DFT results

PBEsol+DMFT run on intermetallic Cr3Sn [Pm-3n] finished: largest lasting moment of a d shell in the paramagnet = 0.363 μB, largest instantaneous moment of a d shell = 2.098 μB, mass enhancement of the quasiparticles = 1.451
PBEsol+DMFT run on manganese aluminum silicide MnAlSi [P4/nmm] finished: largest lasting moment of a d shell in the paramagnet = 1.431 μB, largest instantaneous moment of a d shell = 2.270 μB, mass enhancement of the quasiparticles = 3.142
PBEsol+DMFT run on barium iron tantalum oxide Ba2FeTaO6 [P4/mmm], neutral interstitial Ba (Ba_i), supercell size: 30 atoms (remark: not the ground state) finished: largest lasting moment of a d shell in the paramagnet = 4.732 μB, largest instantaneous moment of a d shell = 4.758 μB
PBEsol+DMFT run on intermetallic PtPdNi4 [F-43m], neutral Ni vacancy (V_Ni), supercell size: 24 atoms finished: largest lasting moment of a d shell in the paramagnet = 0.615 μB, largest instantaneous moment of a d shell = 1.051 μB
PBEsol+DMFT run on Co4In4Sn2BiSb [Pm] finished: largest lasting moment of a d shell in the paramagnet = 0.238 μB, largest instantaneous moment of a d shell = 1.364 μB, mass enhancement of the quasiparticles = 1.357
PBEsol+DMFT run on full-Heusler FeCo2Ga, In-for-Fe substitution (In_Fe), substituted fraction x = 1/8 finished: largest lasting moment of a d shell in the paramagnet = 2.612 μB, largest instantaneous moment of a d shell = 2.810 μB
PBEsol+DMFT run on Hg2CuTi-type Mn2CoGe finished: largest lasting moment of a d shell in the paramagnet = 2.791 μB, largest instantaneous moment of a d shell = 3.111 μB
PBEsol+DMFT run on hafnium niobium cobalt silicide HfNbCoSi2 [C2/m] finished: largest lasting moment of a d shell in the paramagnet = 0.182 μB, largest instantaneous moment of a d shell = 1.740 μB, mass enhancement of the quasiparticles = 1.215